First-principles data

La2Zn5Pb (space group Cmcm); r2SCAN meta-GGA; electron occupation of the 5d subshell per lanthanum atom: 2.7; DOS-weighted average of E − EF over occupied La 5d states: -2.00 eV; electron occupation of the 4f subshell per lanthanum atom: 0.2; DOS-weighted average of E − EF over occupied La 4f states: -1.26 eV; electron occupation of the 3d subshell per zinc atom: 10; DOS-weighted average of E − EF over occupied Zn 3d states: -7.33 eV
lanthanum lead sulfide La5Pb3S (space group P6_3/mcm, no. 193); r2SCAN meta-GGA; electron occupation of the 5d subshell per lanthanum atom: 2.0; DOS-weighted average of E − EF over occupied La 5d states: -1.98 eV; electron occupation of the 4f subshell per lanthanum atom: 0.1; DOS-weighted average of E − EF over occupied La 4f states: -1.49 eV; electron occupation of the 6s subshell per lead atom: 1.5; DOS-weighted average of E − EF over occupied Pb 6s states: -8.33 eV
lanthanum titanium selenide LaTiSe3 (space group Pnma, no. 62); r2SCAN meta-GGA; electron occupation of the 5d subshell per lanthanum atom: 1.8; electron occupation of the 4f subshell per lanthanum atom: 0.2; La 4f-band center vs. VBM (occupied states): -2.26 eV; electron occupation of the 3d subshell per titanium atom: 2.7; Ti 3d-band center vs. VBM (occupied states): -2.25 eV; electron occupation of the 4p subshell per selenium atom: 4.6
rubidium indium telluride RbInTe2 (space group I4/mcm, no. 140); r2SCAN+rVV10; electron occupation of the 4p subshell per rubidium atom: 6.0; Rb 4p-band center vs. VBM (occupied states): -10.92 eV; electron occupation of the 5s subshell per indium atom: 1.1; In 5s-band center vs. VBM (occupied states): -5.33 eV; electron occupation of the 5p subshell per indium atom: 1.7; electron occupation of the 5s subshell per tellurium atom: 1.7
Cu8Ge2Si (space group Immm, no. 71); r2SCAN meta-GGA; electron occupation of the 3d subshell per copper atom: 9.7; DOS-weighted average of E − EF over occupied Cu 3d states: -3.62 eV; electron occupation of the 4s subshell per germanium atom: 1.5; DOS-weighted average of E − EF over occupied Ge 4s states: -9.59 eV; electron occupation of the 4p subshell per germanium atom: 3.6; DOS-weighted average of E − EF over occupied Ge 4p states: -4.26 eV
Ti6Pt7Ga16 (space group Fm-3m); r2SCAN meta-GGA; electron occupation of the 4p subshell per gallium atom: 2.3; DOS-weighted average of E − EF over occupied Ga 4p states: -4.49 eV
GdNi9In2 (space group P4/mbm); r2SCAN meta-GGA; electron occupation of the 5s subshell per indium atom: 1.2; DOS-weighted average of E − EF over occupied In 5s states: -6.75 eV; electron occupation of the 5p subshell per indium atom: 2.5; DOS-weighted average of E − EF over occupied In 5p states: -3.95 eV
lanthanum scandium cobalt boride LaScCo4B4 (space group P4/mmm, no. 123); r2SCAN meta-GGA; electron occupation of the 3d subshell per cobalt atom: 7.8; DOS-weighted average of E − EF over occupied Co 3d states: -2.26 eV; electron occupation of the 2p subshell per boron atom: 2.6; DOS-weighted average of E − EF over occupied B 2p states: -3.51 eV
strontium indium molybdenum oxide Sr2InMoO6 (space group I4/mmm, no. 139); r2SCAN+U; electron occupation of the 2p subshell per oxygen atom: 5.1; O 2p-band center vs. VBM (occupied states): -3.68 eV
LaAg4In (space group F-43m); r2SCAN meta-GGA; electron occupation of the 5s subshell per indium atom: 1.3; In 5s-band center vs. VBM (occupied states): -5.39 eV; electron occupation of the 5p subshell per indium atom: 2.6; In 5p-band center vs. VBM (occupied states): -1.96 eV
Sr-Y-Al compound SrYAl4 (space group F-43m, no. 216); r2SCAN meta-GGA; electron occupation of the 4d subshell per yttrium atom: 2.2; DOS-weighted average of E − EF over occupied Y 4d states: -1.79 eV; electron occupation of the 3p subshell per aluminum atom: 2.4; DOS-weighted average of E − EF over occupied Al 3p states: -2.85 eV
RuK2ONBr5 (space group Pnma, no. 62); r2SCAN+rVV10; electron occupation of the 3p subshell per potassium atom: 6.0; K 3p-band center vs. VBM (occupied states): -12.59 eV; electron occupation of the 4d subshell per ruthenium atom: 6.5; Ru 4d-band center vs. VBM (occupied states): -2.53 eV; electron occupation of the 2p subshell per oxygen atom: 3.9; O 2p-band center vs. VBM (occupied states): -7.18 eV
Ti-Pd-Cu-Zn compound TiPdCuZn (space group F-43m, no. 216); r2SCAN meta-GGA; electron occupation of the 3d subshell per titanium atom: 3.0; DOS-weighted average of E − EF over occupied Ti 3d states: -2.03 eV; electron occupation of the 4d subshell per palladium atom: 9.3; DOS-weighted average of E − EF over occupied Pd 4d states: -3.82 eV; electron occupation of the 3d subshell per copper atom: 9.7; DOS-weighted average of E − EF over occupied Cu 3d states: -3.34 eV
PZT 75/25 (space group P1, no. 1); r2SCAN meta-GGA; electron occupation of the 3d subshell per titanium atom: 1.9; Ti 3d-band center vs. VBM (occupied states): -3.18 eV; electron occupation of the 2p subshell per oxygen atom: 4.9; O 2p-band center vs. VBM (occupied states): -2.29 eV
vanadium gallium arsenide V12GaAs3 (space group Pmmm, no. 47); r2SCAN meta-GGA; electron occupation of the 4s subshell per arsenic atom: 1.5; DOS-weighted average of E − EF over occupied As 4s states: -12.48 eV; electron occupation of the 4p subshell per arsenic atom: 3.8; DOS-weighted average of E − EF over occupied As 4p states: -4.83 eV
Ta-Rh-Cu compound Ta2RhCu (space group P4mm, no. 99); r2SCAN meta-GGA; electron occupation of the 5d subshell per tantalum atom: 3.9; DOS-weighted average of E − EF over occupied Ta 5d states: -2.89 eV; electron occupation of the 4d subshell per rhodium atom: 8.3; DOS-weighted average of E − EF over occupied Rh 4d states: -3.22 eV; electron occupation of the 3d subshell per copper atom: 9.6; DOS-weighted average of E − EF over occupied Cu 3d states: -3.78 eV